Simulation summary

r2SCAN meta-GGA gives LuZr3 (Pmm2) a Drude plasma energy (mean over directions) of 2.980 eV and a resistivity times mean free path, ρλ (mean over directions) of 23.23 10⁻¹⁶ Ω m².
DFT (PBEsol) predicts that Ba3InO (Pm-3m) has a Drude plasma energy (mean over directions) of 3.334 eV, a resistivity times mean free path, ρλ (mean over directions) of 15.89 10⁻¹⁶ Ω m², a Poisson's ratio (Hill average) of 0.284, a longitudinal speed of sound in a polycrystal of 3.291 km/s, a transverse speed of sound in a polycrystal of 1.808 km/s and an elastic Debye temperature of 189.4 K.
r2SCAN meta-GGA predicts that Nb2Mo3Al (R-3m) (remark: doubtful) has a Drude plasma energy (mean over directions) of 4.278 eV and a Drude plasma energy (along c) of 3.888 eV.
r2SCAN meta-GGA gives NbRu4Mo (P-6m2) a Drude plasma energy (mean over directions) of 4.429 eV, a Drude plasma energy (in the basal plane) of 3.797 eV, a Drude plasma energy (along c) of 5.479 eV, a resistivity times mean free path, ρλ (mean over directions) of 14.62 10⁻¹⁶ Ω m², a resistivity times mean free path, ρλ (in the basal plane) of 18.23 10⁻¹⁶ Ω m² and a resistivity times mean free path, ρλ (along c) of 10.48 10⁻¹⁶ Ω m².
DFT (PBEsol) predicts that LaAg2Sn2 (I4/mmm) has a Drude plasma energy (mean over directions) of 3.898 eV, a Drude plasma energy (in the basal plane) of 4.072 eV, a Drude plasma energy (along c) of 3.524 eV, a resistivity times mean free path, ρλ (mean over directions) of 23.94 10⁻¹⁶ Ω m², a resistivity times mean free path, ρλ (in the basal plane) of 24.08 10⁻¹⁶ Ω m² and a resistivity times mean free path, ρλ (along c) of 23.68 10⁻¹⁶ Ω m².
r2SCAN meta-GGA gives YPtNi (Imma) a Drude plasma energy (mean over directions) of 3.232 eV and a resistivity times mean free path, ρλ (mean over directions) of 19.77 10⁻¹⁶ Ω m².
DFT (PBEsol) gives MgY3N (Pm-3m) a Drude plasma energy (mean over directions) of 2.634 eV, a resistivity times mean free path, ρλ (mean over directions) of 20.41 10⁻¹⁶ Ω m², a Poisson's ratio (Hill average) of 0.230, a longitudinal speed of sound in a polycrystal of 5.668 km/s, a transverse speed of sound in a polycrystal of 3.357 km/s and an elastic Debye temperature of 392.5 K.
r2SCAN meta-GGA predicts that MgLaSn (I4/mmm) has a Drude plasma energy (mean over directions) of 2.369 eV, a Drude plasma energy (in the basal plane) of 2.496 eV, a Drude plasma energy (along c) of 2.091 eV, a resistivity times mean free path, ρλ (mean over directions) of 32.42 10⁻¹⁶ Ω m², a resistivity times mean free path, ρλ (in the basal plane) of 32.64 10⁻¹⁶ Ω m² and a resistivity times mean free path, ρλ (along c) of 31.99 10⁻¹⁶ Ω m².
r2SCAN meta-GGA gives SrAl (Pm-3m) a Drude plasma energy (mean over directions) of 5.477 eV and a resistivity times mean free path, ρλ (mean over directions) of 13.61 10⁻¹⁶ Ω m².
DFT (PBEsol) predicts that Lu4O (Pm-3m) has a Drude plasma energy (mean over directions) of 3.958 eV and a resistivity times mean free path, ρλ (mean over directions) of 10.64 10⁻¹⁶ Ω m².
r2SCAN meta-GGA gives ScIr3Al2 (P4/mmm) (remark: doubtful) a Drude plasma energy (mean over directions) of 3.684 eV.
DFT (PBEsol) gives InAl2Sn (Fm-3m) (constrained to the InGa2Sn lattice) a Drude plasma energy (mean over directions) of 11.21 eV and a resistivity times mean free path, ρλ (mean over directions) of 6.012 10⁻¹⁶ Ω m².
DFT (PBEsol) gives BaNa2La (P4/mmm) a Drude plasma energy (mean over directions) of 3.081 eV, a Drude plasma energy (in the basal plane) of 3.491 eV, a Drude plasma energy (along c) of 2.028 eV, a resistivity times mean free path, ρλ (mean over directions) of 17.94 10⁻¹⁶ Ω m², a resistivity times mean free path, ρλ (in the basal plane) of 14.35 10⁻¹⁶ Ω m² and a resistivity times mean free path, ρλ (along c) of 35.92 10⁻¹⁶ Ω m².
DFT (PBEsol) predicts that Mg3GaC (Pm-3m) has a Drude plasma energy (mean over directions) of 5.833 eV, a resistivity times mean free path, ρλ (mean over directions) of 12.00 10⁻¹⁶ Ω m², a Poisson's ratio (Hill average) of 0.233, a longitudinal speed of sound in a polycrystal of 6.371 km/s, a transverse speed of sound in a polycrystal of 3.760 km/s and an elastic Debye temperature of 485.1 K.
DFT (PBEsol) predicts that LaYSn2 (P4/mmm) has a Drude plasma energy (mean over directions) of 3.346 eV, a Drude plasma energy (in the basal plane) of 3.026 eV, a Drude plasma energy (along c) of 3.909 eV, a resistivity times mean free path, ρλ (mean over directions) of 18.26 10⁻¹⁶ Ω m², a resistivity times mean free path, ρλ (in the basal plane) of 22.74 10⁻¹⁶ Ω m² and a resistivity times mean free path, ρλ (along c) of 13.10 10⁻¹⁶ Ω m².
r2SCAN meta-GGA predicts that CaLaRh2 (P4/mmm) has a Drude plasma energy (mean over directions) of 5.096 eV, a Drude plasma energy (in the basal plane) of 5.004 eV, a Drude plasma energy (along c) of 5.274 eV, a resistivity times mean free path, ρλ (mean over directions) of 12.31 10⁻¹⁶ Ω m², a resistivity times mean free path, ρλ (in the basal plane) of 11.90 10⁻¹⁶ Ω m² and a resistivity times mean free path, ρλ (along c) of 13.23 10⁻¹⁶ Ω m².
DFT (PBEsol) predicts that PdAg3N (Pm-3m) has a Drude plasma energy (mean over directions) of 2.057 eV, a resistivity times mean free path, ρλ (mean over directions) of 51.06 10⁻¹⁶ Ω m², a Poisson's ratio (Hill average) of 0.351, a longitudinal speed of sound in a polycrystal of 4.452 km/s, a transverse speed of sound in a polycrystal of 2.132 km/s and an elastic Debye temperature of 291.0 K.
r2SCAN meta-GGA predicts that CaZrPt2 (P4/mmm) has a Drude plasma energy (mean over directions) of 5.176 eV, a Drude plasma energy (in the basal plane) of 5.423 eV, a Drude plasma energy (along c) of 4.641 eV, a resistivity times mean free path, ρλ (mean over directions) of 12.05 10⁻¹⁶ Ω m², a resistivity times mean free path, ρλ (in the basal plane) of 11.77 10⁻¹⁶ Ω m² and a resistivity times mean free path, ρλ (along c) of 12.68 10⁻¹⁶ Ω m².
DFT (PBEsol) gives TaZnAg (P4/nmm) a Drude plasma energy (mean over directions) of 5.287 eV, a Drude plasma energy (in the basal plane) of 5.911 eV, a Drude plasma energy (along c) of 3.740 eV, a resistivity times mean free path, ρλ (mean over directions) of 10.78 10⁻¹⁶ Ω m², a resistivity times mean free path, ρλ (in the basal plane) of 8.777 10⁻¹⁶ Ω m² and a resistivity times mean free path, ρλ (along c) of 19.82 10⁻¹⁶ Ω m².
DFT (PBEsol) predicts that Sc3GeO (Pm-3m) has a Drude plasma energy (mean over directions) of 4.546 eV, a resistivity times mean free path, ρλ (mean over directions) of 9.086 10⁻¹⁶ Ω m², a Poisson's ratio (Hill average) of 0.336, a longitudinal speed of sound in a polycrystal of 6.102 km/s, a transverse speed of sound in a polycrystal of 3.035 km/s and an elastic Debye temperature of 404.4 K.
DFT (PBEsol) gives CaLa2InN (P4/mmm) (constrained to the SrLa2InN lattice) (remark: doubtful) a Drude plasma energy (mean over directions) of 2.360 eV, a Drude plasma energy (in the basal plane) of 2.436 eV and a Drude plasma energy (along c) of 2.199 eV.
DFT (PBEsol) gives Ba4Ag (Pm-3m) a Drude plasma energy (mean over directions) of 1.932 eV, a resistivity times mean free path, ρλ (mean over directions) of 46.26 10⁻¹⁶ Ω m², a Poisson's ratio (Hill average) of 0.275, a longitudinal speed of sound in a polycrystal of 2.426 km/s, a transverse speed of sound in a polycrystal of 1.352 km/s and an elastic Debye temperature of 118.1 K.
r2SCAN meta-GGA gives SrAl2 (Imma) (remark: doubtful) a Drude plasma energy (mean over directions) of 2.364 eV.
r2SCAN meta-GGA gives Mg2ZrPt3 (P4/mmm) a Drude plasma energy (mean over directions) of 5.170 eV, a Drude plasma energy (in the basal plane) of 5.129 eV, a Drude plasma energy (along c) of 5.252 eV, a resistivity times mean free path, ρλ (mean over directions) of 12.44 10⁻¹⁶ Ω m², a resistivity times mean free path, ρλ (in the basal plane) of 11.29 10⁻¹⁶ Ω m² and a resistivity times mean free path, ρλ (along c) of 15.62 10⁻¹⁶ Ω m².
DFT (PBEsol) gives SrCaZnGa (F-43m) a Drude plasma energy (mean over directions) of 4.970 eV, a resistivity times mean free path, ρλ (mean over directions) of 12.45 10⁻¹⁶ Ω m², a Poisson's ratio (Hill average) of 0.237, a longitudinal speed of sound in a polycrystal of 3.943 km/s, a transverse speed of sound in a polycrystal of 2.315 km/s and an elastic Debye temperature of 258.6 K.
r2SCAN meta-GGA gives BaSrCd2Zn2 (P-3m1) a Drude plasma energy (mean over directions) of 4.688 eV, a Drude plasma energy (in the basal plane) of 5.231 eV, a Drude plasma energy (along c) of 3.347 eV, a resistivity times mean free path, ρλ (mean over directions) of 12.60 10⁻¹⁶ Ω m², a resistivity times mean free path, ρλ (in the basal plane) of 10.27 10⁻¹⁶ Ω m² and a resistivity times mean free path, ρλ (along c) of 23.01 10⁻¹⁶ Ω m².
r2SCAN meta-GGA predicts that AlB2-type TiB2 (P6/mmm) (remark: doubtful) has a Drude plasma energy (mean over directions) of 3.700 eV and a Drude plasma energy (along c) of 3.514 eV.
r2SCAN meta-GGA predicts that AgCu5 (P-62m) (constrained to the AgZn5 lattice) (remark: doubtful: a control may not isolate what it is meant to, or may not be quite as described) has a Drude plasma energy (mean over directions) of 7.279 eV, a Drude plasma energy (in the basal plane) of 7.373 eV, a Drude plasma energy (along c) of 7.085 eV, a resistivity times mean free path, ρλ (mean over directions) of 8.941 10⁻¹⁶ Ω m², a resistivity times mean free path, ρλ (in the basal plane) of 8.497 10⁻¹⁶ Ω m² and a resistivity times mean free path, ρλ (along c) of 9.983 10⁻¹⁶ Ω m².
DFT (PBEsol) predicts that LaZrGe (P4/nmm) has a Drude plasma energy (mean over directions) of 2.857 eV, a Drude plasma energy (in the basal plane) of 3.138 eV, a Drude plasma energy (along c) of 2.192 eV, a resistivity times mean free path, ρλ (mean over directions) of 14.91 10⁻¹⁶ Ω m², a resistivity times mean free path, ρλ (in the basal plane) of 12.38 10⁻¹⁶ Ω m² and a resistivity times mean free path, ρλ (along c) of 25.23 10⁻¹⁶ Ω m².
DFT (PBEsol) gives In3Zn (Pm-3m) a Drude plasma energy (mean over directions) of 10.57 eV and a resistivity times mean free path, ρλ (mean over directions) of 7.099 10⁻¹⁶ Ω m².
r2SCAN meta-GGA predicts that In2NSb (R3m) has a Drude plasma energy (mean over directions) of 3.436 eV, a Drude plasma energy (in the basal plane) of 3.875 eV, a resistivity times mean free path, ρλ (mean over directions) of 27.36 10⁻¹⁶ Ω m² and a resistivity times mean free path, ρλ (in the basal plane) of 22.72 10⁻¹⁶ Ω m².
r2SCAN meta-GGA gives Mo2AlRh (Cmmm) a Drude plasma energy (mean over directions) of 5.889 eV and a resistivity times mean free path, ρλ (mean over directions) of 8.703 10⁻¹⁶ Ω m².